Q: What does PBEsol+DMFT give for AuPd3 in Cmmm?
A: The theoretical bandgap is 0.0 eV.

Task: estimate the sX-LDA result for Be2Si2P3As in C2.
Answer: theoretical bandgap 1.3 eV

Task: estimate the PBEsol result for uranium diantimonide in Pa-3.
Answer: net magnetization 0.7 Bohr magnetons per atom

Task: estimate the HSE06 result for In2B2P3As in P3m1.
Answer: average volume per atom 18 Å³/atom